Calculations on BaCuNiAs$_{2}$ (I$\bar{4}$m2, No. 119) with PBEsol yield a density of states within about 0.2 eV of the Fermi energy of 0.590 states/eV per atom.
Calculations on RuWN$_{2}$ (P4/mmm, No. 123) (constrained to the ZrWN$_{2}$ lattice) with r2SCAN+rVV10 yield a density of states within about 0.2 eV of the Fermi energy of 0.881 states/eV per atom and a mean Fermi speed of 3.303 10⁵ m/s.
With PBE, we obtain for geversite (PtSb$_{2}$) a K$_{0}$ of 105 GPa.
With r2SCAN+D3(BJ), we obtain for SnSi$_{7}$C$_{8}$ (P3m1, No. 156) a hole conductivity effective mass (directional harmonic mean) of 0.610 m0.
With rev-vdW-DF2, we obtain for WMoSe2Te2 (P3m1) (+3% biaxial strain in the (0001) plane, other dimensions held) a mean nearest-neighbour distance of 2.636 Å, a shortest Se nearest-neighbour distance of 2.582 Å and a distance from selenium to the furthest atom in its first coordination sphere of 2.586 Å.
Calculations on WMoO$_{6}$ (Amm2, No. 38) (biaxial ε$_{∥}$ = +1%, (001) plane) with PBEsol yield a distance from molybdenum to the furthest atom in its first coordination sphere of 1.899 Å and a (001) out-of-plane strain of -0.953 %.
Calculations on HfWC$_{2}$ (Pmm2, No. 25) with r2SCAN yield a mass density of 13.78 g/cc, a mean nearest-neighbour distance of 2.220 Å, an a of 2.859 Å, a b of 3.058 Å, a unit-cell edge length c of 5.327 Å and a Hf-site bond length averaged over the 6 nearest neighbours of 2.338 Å.
Calculations on ScTaCl8 (P2) (+4.5% shear strain between [010] and [100]) with PBE+D3(BJ) (remark: doubtful) yield a hole conductivity effective mass (directional harmonic mean) of 2.170 m0.
Experimentally, unstrained ZnSe (wurtzite, P63mc) has a band gap of 2.8 eV (0 K, direct). With MS2, we obtain for hexagonal ZnSe (biaxial ε$_{∥}$ = +1.5%, (0001) plane) a calculated E$_{g}$ (direct) of 1.674 eV.
With PBEsol, we obtain for a sheet of WMoTe4 (+1% uniaxial strain along a shortest lattice vector) an a of 3.457 Å, a b of 6.245 Å, a mean nearest-neighbour distance of 2.727 Å, an out-of-plane distance between the outermost atoms of 4.131 Å, a shortest W nearest-neighbour distance of 2.690 Å and a distance from tungsten to the furthest atom in its first coordination sphere of 2.836 Å.
In the lab, CoAl (Pm-3m) shows a band gap of 0 eV (metallic, no gap). With revPBE, we obtain for CsCl-type CoAl a calculated E$_{g}$ of 0.00 eV.
Calculations on HfTe2 (P-3m1) with PBE+D3(BJ) (remark: without LO-TO splitting) yield a highest-frequency Γ mode without LO–TO splitting of 185 cm^-1.